rock-salt TlCl (Fm-3m) by DFT (PBE) => static dielectric constant κ 22.0 [observed: TlCl (cubic, Pm-3m): static permittivity = 31.9 (at 2 MHz)]